Computed values

| formula | symmetry | functional | result | observed |
|---|---|---|---|---|
| triclinic CuC3N3H4Cl | P-1 | HSE06 | computed least direct gap 3.84 eV | - |
| orthorhombic Bi1 La3 O6 | Ibca | HSE06 | computed least direct gap 4.03 eV | - |
| Ag2GaAlSe4 | I-4 | HSE06+D3 | computed least direct gap 1.98 eV; computed band gap with spin-orbit coupling 1.93 eV; density 5.48 g/cm³; energy above competing phases 1 meV/atom | - |
| monoclinic Cd1 Cu2 Ge1 S1 Te3 | Cm | HSE06 | computed least direct gap 0.77 eV; computed band gap with spin-orbit coupling 0.61 eV | - |
| monoclinic Al1 O4 Ru1 | P21/c | HSE06 | computed least direct gap 1.90 eV; density 5.47 g/cm³; energy above competing phases 50 meV/atom | - |
| rhombohedral Hg1 O1 Tl2 | R3m | HSE06 | computed least direct gap 1.03 eV | - |
| cubic Ca3N2 | - | HSE06 | computed least direct gap 2.12 eV | band gap = 1.55 eV (α, anti-bixbyite) |
| triclinic Ca1 Ge1 O5 Zr1 | P-1 | HSE06 | computed least direct gap 5.71 eV; computed band gap with spin-orbit coupling 5.70 eV | - |
| Ba2Cu2S3 | C2/m | r²SCAN+rVV10 | computed least direct gap 1.21 eV | - |
| trigonal O2 Sn1 | P-3m1 | HSE06 | computed least direct gap 3.96 eV; computed band gap with spin-orbit coupling 3.81 eV | O2 Sn1 (rutile, P42/mnm): band gap = 3.7 eV (0 K) |
| monoclinic Ge4 S1 Te3 | P2/c | r²SCANh | computed least direct gap 0.81 eV; computed band gap with spin-orbit coupling 0.72 eV; density 5.51 g/cm³; energy above competing phases 108 meV/atom | - |
| rhombohedral C1 N2 Pb1 | R-3m | HSE06 | computed least direct gap 3.08 eV; computed band gap with spin-orbit coupling 1.62 eV | - |